OH-terminated amorphous SiO₂ (4.1 OH nm⁻²), tetrakis(dimethylamido)hafnium adsorbed on a full inhibitor layer of 1,3-dimethylimidazol-2-ylidene (bound by IMe + H* → C5H9N2*; 0.7 per nm²), supercell area 1.45 nm², p_gas = 10 Pa by transition-state theory on rev-vdW-DF2//r2SCAN+rVV10 (remark: not checked against measurements; one patch of a glass that a learned potential made; the slab has a lower form; with estimated vibrations) -> log10 θ_mol,eq (fractional, non-reactive) at 250 °C -8.4